DFT results

GFN1-xTB (tight binding) predicts that Al3PAs2 in P3m1 has an atomic volume of 21.5 Å³/atom.
r²SCAN+rVV10 gives ScB2N3 in Fmm2 a hole effective mass (harmonic mean over directions) of 1.148 m_0.
DFT-PBE gives TaMo3N4 in #164 (in the VMo3N4 lattice) a density of electronic states g(E) within roughly 0.2 eV on either side of the Fermi level of 0.360 states/eV per atom.
MACE-MPA-0 (machine-learned potential) gives HfGeO4 in Cmmm (+1.5% uniaxial strain along [010], other dimensions held) a strain energy per atom of 3.248 meV per atom and a uniaxial tensile stress (negative in compression) of 6.074 GPa.